DFT results

Ag1 La1 Mg1 Te3 (P2$_{1}$/m)
functional: r2SCAN+rVV10 and r2SCAN
strongest infrared line wavenumber: 162 1/cm
IR intensity of the most intense mode: 466 km/mol
total IR intensity: 1797 km/mol
highest polar LO phonon frequency: 228 1/cm

elpasolite Cs$_{2}$NaScF$_{6}$
functional: DFT-r2SCAN
remark: The zero-point shift is larger than 1.5 eV, far beyond any that we have tested, so it's doubtful
average total dielectric constant (electronic + ionic): 7.0
mean polar phonon frequency: 41 meV
average phonon energy ⟨ħω⟩: 26 meV

Al1 Pt2 Sb1 Zr2 (I$\bar{4}$2d)
functional: HSE06 + spin-orbit coupling
thermoelectric power of the undoped crystal at 900 K with density-of-states scattering: -496 μV K⁻¹

F1 Gd1 O4 S1 (Pnma)
functional: DFT-r2SCAN
frequency of the highest phonon mode: 1275 1/cm
maximum ω$_{LO}$(Γ): 1275 1/cm
average phonon frequency: 448 1/cm
Debye temperature from the mean lattice vibrational frequency: 860 K
widest gap in the phonon density of states: 338 1/cm
ZPE: 83.4 meV atom⁻¹

Ir1 O6 Sc2 (P4$_{2}$/mnm)
functional: DFT-r2SCAN
remark: may be too low, without LO-TO splitting
frequency of the highest phonon mode: 785 1/cm

Cu1 O9 Se3 Sr2 (P$\bar{1}$)
functional: DFT-r2SCAN
ΔH$_{f}$: -1.6 eV/atom

H4 K5 N1 S17 Sn5 Zn4 (I$\bar{4}$m2)
functional: r2SCAN+rVV10
remark: has imaginary modes; without LO-TO splitting
highest-frequency Γ mode without LO–TO splitting: 3434 1/cm

ordered W$_{0.5}$Mo$_{0.5}$ (Cmmm)
functional: DFT-r2SCAN
electron-phonon resistivity at 300 K: 5 μΩ·cm

Co1 Mo1 P2 (P6$_{3}$/mmc)
functional: DFT-r2SCAN
unscreened plasma frequency: 4.4 eV
v$_{F}$,rms: 0.47 ×10⁶ m/s
sum of the spin-up and spin-down DOS at the Fermi energy: 0.45 per eV per atom
EPC constant λ: 0.48
electron–phonon transport coupling constant λ$_{tr}$: 0.52
energy below which phonons contribute 50% of the transport coupling constant λ$_{tr}$: 18 meV

ordered Ga$_{1.5}$Al$_{0.5}$O$_{3}$ (P$\bar{1}$), inner-shell 1s electrons of O atoms
functional: DFT-HSE06
E$_{B}$ referred to the valence-band maximum (VBM): 527.24 eV

Co1 Cu1 O3 (R$\bar{3}$)
functional: r2SCAN+U
Cu root mean square displacement (1D RMSD) at 298 K: 0.055 angstrom
Co root mean square displacement (1D RMSD) at 298 K: 0.048 angstrom
O root mean square displacement (1D RMSD) at 298 K: 0.062 angstrom

Ag5 Ba2 La1 Se6 (C2/m)
functional: HSE06 + spin-orbit coupling
intrinsic conductivity normalised by the scattering time τ along the axis of highest σ at 900 K: 6.1e-05 ×10¹⁸ per Ω m s
undoped electrical conductivity normalised by relaxation time τ (second principal axis, 900 K): 2.6e-05 ×10¹⁸ per Ω m s
σ/τ (no doping, third principal direction, T = 900 K): 7.3e-06 ×10¹⁸ per Ω m s

CuGaGeTe4 (I-4)
functional: r2SCAN and r2SCAN+rVV10
refractive index n$_{⊥}$ for polarisation normal to c: 3.614
refractive index for light polarized along the c axis: 3.585

Al1 Rh1 Ru1 Ti1 (F$\bar{4}$3m), T = 300 K
functional: DFT-r2SCAN
frequency at which the normalised accumulated lattice thermal conductivity for 100 nm crystallites reaches 50%: 148 1/cm
frequency at which the normalised accumulated lattice thermal conductivity for 100 nm crystallites reaches 90%: 264 1/cm

TaRuSb (F-43m), at 600 K
functional: DFT-r2SCAN
frequency at which the normalised accumulated lattice thermal conductivity for 100 nm crystallites reaches 50%: 93 1/cm
frequency at which the normalised accumulated lattice thermal conductivity for 100 nm crystallites reaches 90%: 165 1/cm

CuFeAsO6 (C2/c)
functional: r2SCAN+U
Cu root mean square displacement (1D RMSD) at 298 K: 0.079 angstrom
Fe root mean square displacement (1D RMSD) at 298 K: 0.060 angstrom
As root mean square displacement (1D RMSD) at 298 K: 0.061 angstrom
O root mean square displacement (1D RMSD) at 298 K: 0.074 angstrom